* gaseous TaCl4(OSiH3)⁻, doublet, anion of: tetrachloro(siloxo)tantalum: ωB97X-D3(BJ) widest Cl–Ta–O angle 122 deg
* gaseous TaCl4(acac)⁺, doublet, cation of: (acetylacetonato)tetrachlorotantalum: ωB97X-D3(BJ) widest Cl–Ta–O angle 168 deg, ∠O–Ta–O 77 deg
* gaseous TaCl4(OH), name: tetrachloro(hydroxo)tantalum: ωB97X-D3(BJ) widest Cl–Ta–O angle 120 deg